Calculated properties

- Q³ α-cristobalite SiO2(101) surface (4.9 SiOH nm⁻²), band of the Si-O stretch of O bonded to Hf and Si (mixed with the Hf-O stretch of O bonded to Hf and Si; one mode per cell) at the reacting site before the step O-Hf(NEtMe)(OH)2* + H2O → O-Hf(OH)3* + HNEtMe (earlier: Hf(NEtMe)4 binds at O-H and loses NEtMe as HNEtMe, then H2O replaces the grafted group's NEtMe with OH, releasing HNEtMe (twice)), supercell cross-section 1.6 nm²: PBEsol (remark: not checked against measurements) infrared intensity (per cell, field normal to the surface) 280 km/mol